Computed values

formula & symmetry & theory & calculated electronic band gap [eV] \\
\hline
Ca$_{3}$In$_{3}$Sn$_{2}$VO$_{14}$ & P321 & HSE06 hybrid DFT & 3.04 \\